Calculated properties

| Compound | Case | Functional | Remark | Lower limit of log10 of the uptake rate on Ru(0001) over that on hydroxylated Si3N4 at 350 °C | Upper end of the estimated range of log10 of the Ru(0001) versus hydroxylated Si3N4 uptake-rate ratio at 350 °C |
|---|---|---|---|---|---|
| bare Ru(0001) surface relative to the β-Si3N4(0001) surface with OH and NH densities of 6.0 and 6.0 nm⁻² | initial uptake of tricarbonyl(trimethylenemethane)ruthenium after the inhibitor butanal (100 Pa; a layer with a one-molecule gap in each cell wherever it stays), precursor at 10 Pa | transition-state theory on r2SCAN+rVV10 (no better than guessing on published processes) | this method missed its lab check on sticking probabilities; first steps on ideal surfaces, not a film's selectivity; the limits are for a further step that takes 1 s or no time; the slab has a lower form; this approach missed its lab check on selectivity; uptake on Ru(0001) is rough; uptake on hydroxylated Si3N4 may be too low | 10.3 | 12.7 |